Simulation summary

1. (2×1)-reconstructed Ge(100) carrying one Cl on every dimer atom, etch step (*Ge)2GeCl2 → the surface without it + GeCl2(g) (GeCl2 leaving; once the site has reacted with 1 HCl), 1.28 nm^2 surface supercell: rev-vdW-DF2//r2SCAN+rVV10 (remark: r2SCAN+rVV10 missed its lab check on desorption; includes the strain of a crowded layer) reaction energy with the separated products as the final state 1.06 eV, desorption energy of the gaseous reaction product 0.62 eV
2. bare Cu(111), reaction [C2H5O]* + MoO2Cl2 → Cl* + [C2H5O]MoO2Cl at a full inhibitor layer of ethanol (bound by EtOH → C2H5O* + ½ H2; 4.7 per nm²), 1.48 nm² cell: optB88-vdW//r2SCAN+rVV10 (remark: not checked against measurements) ΔEr for forming the adsorbed products from the non-interacting reactants -1.22 eV, reaction energy from the separated reactants to the separated products -0.62 eV
3. elementary step CH3C(CH2)CH3* + * → CH3C(CH)CH3* + H* on Ru(0001): rev-vdW-DF2 (remark: not checked against measurements) reaction energy for separately adsorbed reactants and products -0.37 eV
4. otherwise H-covered Ge(001)-2×1, with its top layer of Si, reaction Cl* + H* → HCl(g) (recombinative desorption; both atoms leave one Si atom) with both atoms from the first of two neighbouring top atoms that aren't dimerised (SiH-Cl and SiH-H), 2.56 nm² cell: HSE06-D3(BJ)//r2SCAN+rVV10 (remark: not checked against measurements) energy change of reaction, final state = separated products 2.52 eV, energy change of reaction up to the adsorbed products 2.22 eV, energy cost of desorbing the gaseous product from the surface 0.30 eV
5. Si(111), with one H on each top Si atom, etch step (*Si)3SiH + Br2(g) → (*Si)2SiHBr + *SiBr (Br2 breaking the Si-Si back bond), 1.15 nm² cell: HSE06-D3(BJ)//r2SCAN+rVV10 with a ωB97M-V cluster correction (remark: not checked against measurements; a ligand bridges two atoms, which the equation doesn't show; other bonds change too) reaction energy ΔEr from the isolated reactants to the product 0.08 eV
6. reaction Ru(cyclo[CH2CHCHCHCHCH])(C6H6)* → Ru(C6H6)* + cyclo[CH2CHCHCHCHCH]* on Ru/Si-terminated CsCl-type RuSi(110): rev-vdW-DF2 (remark: this method puts whole depositions too far uphill) reaction energy for separately adsorbed reactants and products -1.20 eV
7. the reaction Al(C2H5)3I* + TiI3* → Al(C2H5)2I* + Ti(C2H5)I3* on Al-terminated Al3Ti(110): optB88-vdW//rev-vdW-DF2 (remark: this method puts whole depositions too far uphill) reaction energy for separately adsorbed reactants and products -0.26 eV
8. SiOCH model surface of methylated a-SiO2 (2.8 Si-CH3/nm², 1.4 OH/nm²), reaction O-H* + Si3H8 → O-SiH2(SiH3)* + SiH4, simulation cell cross-section 1.45 nm²: optB88-vdW//r2SCAN+rVV10 (remark: not checked against measurements; one patch of a glass that a learned potential made; the slab may have a lower form) ΔEr for forming the adsorbed products from the non-interacting reactants -1.46 eV, reaction energy from the separated reactants to the separated products -1.25 eV, reaction energy for desorption of the gaseous product 0.21 eV
9. porous organosilicate glass (SiCOH) with two methyl groups to three Si (modelled as Si27C18O45H54), reaction Si-CH3 + NH3 → Si-NH2 + CH4 of one molecule with one Si-CH3 bond, at one 1.84 Å bond picked as typical, with the attacked Si bonded to 3 O and 1 C, and the leaving C to 3 H and 1 Si at angles of 109°, 111° and 112° to the bond: r2SCAN+rVV10 (remark: this method missed its lab check on reaction energies; the glass is a bond-switching model) E(reacted glass) + E(gas-phase by-product) − E(pristine glass) − E(gas-phase reactant) -0.67 eV
10. elementary step CH2C(CH)CH2* → CH2CCH2* + CH* on IrAl(110) with mixed Al/Ir termination: r2SCAN+rVV10//rev-vdW-DF2 (remark: not checked against measurements) reaction energy for separately adsorbed reactants and products 0.26 eV
11. the reaction Al(acac)(CH3)* → Al(CH3)* + acac* on Ni(111), acac: acetylacetonate: RPBE//rev-vdW-DF2 (remark: this method puts whole depositions too far uphill) reaction energy for separately adsorbed reactants and products 0.83 eV
12. the reaction Ti(NH2)I3* → Ti(HI)(NH)I2* on N/Ti-terminated TiN(100): r2SCAN+rVV10//rev-vdW-DF2 (remark: this method puts whole depositions too far uphill) reaction energy for separately adsorbed reactants and products 2.45 eV
13. the reaction CHNH2* → CHNH* + H* on Si-terminated CoSi2(111): optB88-vdW//rev-vdW-DF2 (remark: not checked against measurements) reaction energy for separately adsorbed reactants and products -0.30 eV
14. reaction Al(C2H5)2(Cp)* → Al(C2H5)(Cp)* + C2H5* on Al/Sc-terminated Al3Sc(111): rev-vdW-DF2 (remark: this method puts whole depositions too far uphill) reaction energy for separately adsorbed reactants and products -0.08 eV
15. a-BN (sp²), reaction B-N + HF → B-F + H-N of one molecule with one B-N bond, one bond selected for low product energy, r = 1.51 Å, CN(attacked B) = 3 N, CN(leaving N) = 3 B, angles to the bond at the leaving atom 105° and 135°: r2SCAN on r2SCAN+rVV10 geometries (remark: the same calculation in r2SCAN+rVV10 missed its lab check on reaction energies; the glass is a bond-switching model; the molecule splits at another bond first) reaction energy ΔE referenced to the isolated molecule and the bare glass, negative if favorable -3.64 eV
16. amorphous SiBCN with 8 at.% H (Si28B24N54C8H10 model), reaction B-N + H2 → B-H + H-N of one molecule with one B-N bond, at one 1.4 Å bond picked as typical, with the attacked B bonded to 2 N and 1 C, and the leaving N to 1 H, 1 B and 1 Si at angles of 120° and 123° to the bond: r2SCAN+rVV10 (remark: this method missed its lab check on reaction energies; the glass is a bond-switching model; this glass's gap and easiest reactions may be those of defects; the attacked bond doesn't fully break) reaction energy ΔE referenced to the isolated molecule and the bare glass, negative if favorable 0.63 eV